First-principles data

Crystal & Case & Functional & Average QTAIM atomic charge of Ba [e] & Average QTAIM atomic charge of Hf [e] & Average QTAIM atomic charge of Zr [e] & Average QTAIM atomic charge of O [e] \\
\hline
orthorhombic antipolar Hf₀.₅Zr₀.₅O₂ (space group No. 61, Pbca) containing barium on 3.12% of its cation sites and charge-balancing oxygen vacancies on 1.56% of its O sites & epitaxially strained to the (001) plane of the polar phase at 0% biaxial strain, in its own lowest-energy orientation, single Zr₁₆Hf₁₅BaO₆₃ SQS & r2SCAN+rVV10 & 1.54 & 2.73 & 2.69 & -1.35 \\